DFT results

## Cu₂CdSiTeS₃ (Cm, #8)
DFT-r2SCAN results
remark: signs depend on the cell's orientation
piezoelectric strain coefficient (d11): 0.4 pC/N
piezoelectric strain coefficient (d12): 0.6 pC/N
piezoelectric strain coefficient (d13): -2.2 pC/N
piezoelectric strain coefficient (d15): 7.0 pC/N
piezoelectric strain coefficient (d24): -6.2 pC/N
piezoelectric strain coefficient (d26): -2.6 pC/N